Simulation summary

Crystal, Symmetry, Method, Electronic density of states at the Fermi level N(EF) [per eV per atom]
cubic Rh7Sc, Fm-3m, r2SCAN, 0.85